Simulation summary

compound & system & method & remark & result \\
\hline
the reaction C6H6* → CHCHCHCHCHCH* on Mo(110) & - & optB88-vdW//rev-vdW-DF2 & not checked against measurements & reaction energy at infinite separation of the adsorbed species -0.09 eV \\
amorphous Al2O3 with 7.2 OH per nm² & reaction C4H11O3Si* + H* → C4H10 + H2O3Si* at a full inhibitor layer of butyltrihydroxysilane (bound by Si(nBu)(OH)3 + OH* → SiC4H11O3* + H2O; 3.6 per nm²), 1.11 nm² cell & rev-vdW-DF2//r2SCAN+rVV10 & r2SCAN+rVV10 missed its lab check on layers' densities and losses; one patch of a glass that a learned potential made; the slab has a lower form & ΔE$_{rxn}$ (adsorbed products) -0.42 eV; reaction energy after desorption of the gaseous product -0.05 eV; by-product desorption energy 0.37 eV \\
Ru(C$_2$H$_5$)* + O* → Ru(CH$_3$CH)* + OH* on Ru(0001) & - & r2SCAN+rVV10//rev-vdW-DF2 & this method puts whole depositions too far uphill & reaction energy at infinite separation of the adsorbed species 0.55 eV \\
amorphous SiO2 with 4.1 OH per nm² & reaction [C2H2N3]* + HfCp(NMe2)3 → NMe2* + [C2H2N3]Hf(C5H5)(NMe2)2 (HfCp(NMe2)3 = (cyclopentadienyl)tris(dimethylamido)hafnium) at a full inhibitor layer of 1,2,4-triazole (bound by triazole + OH* → C2H2N3* + H2O; 3.4 per nm²), 1.45 nm² cell & optB88-vdW//r2SCAN+rVV10 & not checked against measurements; one patch of a glass that a learned potential made; the by-product is still bonded; the slab has a lower form & energy of reaction for forming the intermediate from isolated reactants (by-product not yet released) -1.24 eV \\
W(110) with a (2×1) array of threefold-coordinated O adatoms at a coverage of 0.5 ML & reaction MoF6 → MoF5* + F*, 1.13 nm² cell & r2SCAN+rVV10 & not checked against measurements; other bonds change too & ΔE, separated reactants → adsorbed products -2.09 eV \\
the reaction SiH2I2* → SiH2I* + I* on Si-terminated PtSi(011) (axes b < a < c) precovered with 3.8 CH2CHCH2 per nm² & 1.58 nm² cell & rev-vdW-DF2 & not checked against measurements & reaction energy at infinite separation of the adsorbed species -0.79 eV \\
reaction Si(CH3)2(N(C(CH3)(NCH(CH3)2))(CH(CH3)2))* → Si(CH3)(N(C(CH3)(NCH(CH3)2))(CH(CH3)2))* + CH3* on Cu(111) & - & optB88-vdW//rev-vdW-DF2 & not checked against measurements & reaction energy at infinite separation of the adsorbed species 0.91 eV \\
the reaction vtms* → Si(CH3)3* + CH2CH* on Al-terminated θ-CuAl2(001) & vtms: vinyltrimethylsilane, SiC5H12 & rev-vdW-DF2 & not checked against measurements & reaction energy at infinite separation of the adsorbed species -0.05 eV \\
Rh(CH$_2$CHCH$_2$)(CO)$_2$* → Rh(CH$_2$CHCH$_2$)(CO)* + CO* on Rh(211) & - & optB88-vdW//rev-vdW-DF2 & this method puts whole depositions too far uphill & reaction energy at infinite separation of the adsorbed species -0.39 eV \\
ring opening of adsorbed cyclo[CCCH$_2$CH$_2$CHCCH$_2$CH] to CCH$_2$CH$_2$CHCCH$_2$CHC* on Ir(211) & - & r2SCAN+rVV10//rev-vdW-DF2 & not checked against measurements & reaction energy at infinite separation of the adsorbed species -0.28 eV \\
the reaction CH2NH* → CH2* + NH* on Pt(111) & - & rev-vdW-DF2 & not checked against measurements & reaction energy at infinite separation of the adsorbed species 0.09 eV \\
amorphous MoO3 with 4.1 OH per nm² (a model of molybdenum's native oxide) & reaction O-H* + MoCl5 → O-MoCl4* + HCl (with that O pulled off the surface), 1.46 nm² cell & rev-vdW-DF2//r2SCAN+rVV10 & not checked against measurements; one patch of a glass that a learned potential made; other bonds change too & reaction energy to the fully separated products, referenced to the separated reactants -0.79 eV \\
BCl$_3$* dissociation to BCl$_2$* + Cl* at the (0001) surface of cobalt & - & RPBE//rev-vdW-DF2 & not checked against measurements & reaction energy at infinite separation of the adsorbed species -0.53 eV \\
surface reaction SiBr$_2$N(CH$_3$)$_2$_ads → N(CH$_3$)$_2$_ads + SiBr$_2$_ads on tetragonal MoSi$_2$(112), Si termination & - & optB88-vdW//rev-vdW-DF2 & not checked against measurements & reaction energy at infinite separation of the adsorbed species 0.12 eV \\
the reaction SiCl2CH3* → CH3* + SiCl2* on Si-terminated ZrSi2(021) (axes c < a < b) & - & r2SCAN+rVV10//rev-vdW-DF2 & not checked against measurements & reaction energy at infinite separation of the adsorbed species -0.32 eV \\
bare Si(001)-2×1 surface & reaction AsH3(g) → AsH2* + H* (dissociative adsorption; AsH2 goes to the Ga atom and H to the Si atom) at the two atoms of one dimer (bare Si and bare Ga), 2.36 nm² cell & RPBE//r2SCAN+rVV10 & not checked against measurements & reaction energy relative to the separated reactants -1.22 eV \\
reaction Co(iPr-amd)2* + H* → Co(iPr-amd)* + HiPr-amd* on Al/Co-terminated CoAl(110) & HiPr-amd: N,N'-diisopropylacetamidine, iPr-amd: N,N'-diisopropylacetamidinate & optB88-vdW//rev-vdW-DF2 & this method puts whole depositions too far uphill; the program warned about an electronic state & reaction energy at infinite separation of the adsorbed species -0.43 eV \\
α-AlF$_3$ (11$\bar{2}$0) & ligand transfer F* + TiCl4 → Cl* + TiFCl3, which hands Cl to a top Al atom (originally bonded to 5 F), 1.39 nm² cell & HSE06-D3(BJ)//r2SCAN+rVV10 & not checked against measurements & energy of the separated products relative to the separated reactants 0.04 eV; final-state energy before desorption, relative to the separated reactants -1.46 eV; E$_{des}$ of the gaseous product 1.50 eV \\
SiH$_3$CH$_2$CHCH$_2$* dissociation to CH$_2$CHCH$_2$* + SiH$_3$* on NiSi$_2$(111)-Si & - & RPBE//rev-vdW-DF2 & not checked against measurements & reaction energy at infinite separation of the adsorbed species -0.25 eV \\
Si$_3$H$_8$(ads) → SiH$_3$SiHSiH$_3$(ads) + H(ads) on C54-TiSi$_2$(131) (Si/Ti termination, a < b < c) & - & rev-vdW-DF2 & not checked against measurements & reaction energy at infinite separation of the adsorbed species -0.62 eV \\
the reaction AlH(CH3)2F* + IrF5* → Ir(CH3)F5* + AlH(CH3)F* on Al/Ir-terminated IrAl(110) & - & optB88-vdW//rev-vdW-DF2 & this method puts whole depositions too far uphill; a bond is so stretched that an adsorbate may be little more than its pieces & reaction energy at infinite separation of the adsorbed species 0.93 eV \\
reaction Al(CH3CH(CH3)O)(C2H5)2* → Al(CH3CH(CH3)O)(C2H5)* + C2H5* on Al-terminated γ-TiAl(110) & - & RPBE//rev-vdW-DF2 & this method puts whole depositions too far uphill & reaction energy at infinite separation of the adsorbed species -0.27 eV \\
surface decomposition of AlH$_2$(CH$_3$)* to AlH(CH$_3$)* + H* on the Al termination of Al$_3$Ti(110) & - & r2SCAN+rVV10//rev-vdW-DF2 & this method puts whole depositions too far uphill & reaction energy at infinite separation of the adsorbed species 0.07 eV \\
slab of Si(110) whose top-layer atoms are each capped with one H & etch step F2(g) → F (on the site's neighbour H) + F (on the site's own Si), with the surface's Si-H parted, which frees HF (the first reaction of F2 near the Si-Si back bond of (*Si)(*SiH)2SiH), 1.25 nm² cell & rev-vdW-DF2//r2SCAN+rVV10 & not checked against measurements & reaction energy from separated reactants to product -6.51 eV \\
reaction COH* → OH* + C* on N-terminated ε-TaN(10-11) & - & rev-vdW-DF2 & not checked against measurements & reaction energy at infinite separation of the adsorbed species -1.31 eV \\
surface decomposition of SiHF$_3$* to SiHF$_2$* + F* on the Si termination of TaSi$_2$(10$\bar{1}$2) & - & RPBE//rev-vdW-DF2 & not checked against measurements & reaction energy at infinite separation of the adsorbed species 0.12 eV \\
a-Si$_3$N$_4$ with 4.3 NH$_2$/nm² and 4.3 NH/nm² & reaction [C2H3O2]* + MoO2(acac)2 → acac* + [C2H3O2]MoO2(acac) (MoO2(acac)2 = bis(acetylacetonato)dioxomolybdenum) at a full inhibitor layer of acetic acid (bound by AcOH + NH2* → C2H3O2* + NH3; 4.3 per nm²), less one molecule per cell,, 1.16 nm² cell & rev-vdW-DF2//r2SCAN+rVV10 & not checked against measurements; its edge-sharing tetrahedra may be unusually reactive; one patch of a glass that a learned potential made; the slab has a lower form & reaction energy to the fully separated products, referenced to the separated reactants 0.56 eV \\
NiHCl* dissociation to NiCl* + H* at the (111) surface of nickel & - & rev-vdW-DF2 & this method puts whole depositions too far uphill & reaction energy at infinite separation of the adsorbed species 0.14 eV \\
elementary step CH$_3$C(CH)CH* → CH$_3$C(C)CH* + H* at the Al/Sc-terminated (111) surface of Al$_3$Sc & - & rev-vdW-DF2 & not checked against measurements & reaction energy at infinite separation of the adsorbed species 0.48 eV \\
Re(0001) with 3.8 F per nm² on its terrace & etch step *ReF + *F → ReF2(g) (the Re is an adatom, and takes F from the terrace), 1.05 nm² cell & r2SCAN+rVV10 & not checked against measurements & reaction energy to the adsorbed products, before desorption -0.16 eV; ΔE$_{rxn}$ with the product adsorbed in its lowest-energy form found -0.28 eV \\
Ge(100)-2×1:H, with a single H on every dimer atom & reaction PH3 → PH2* + H*, 1.28 nm² cell & optB88-vdW//r2SCAN+rVV10 & not checked against measurements & ΔE, separated reactants → adsorbed products -0.20 eV \\
hydroxylated monoclinic ZrO2(-111), with 4.5 bridging OH per nm² & reaction [C5H13O2Si]* + HfCl4 → Cl* + [C5H13O2Si]HfCl3* at a full inhibitor layer of trimethoxy(propyl)silane (bound by Si(nPr)(OMe)3 + H* → SiC5H13O2* + CH4O; 2.3 per nm²), less one molecule per cell,, 1.33 nm² cell & rev-vdW-DF2//r2SCAN+rVV10 & not checked against measurements; other bonds change too & ΔE, separated reactants → adsorbed products -0.68 eV \\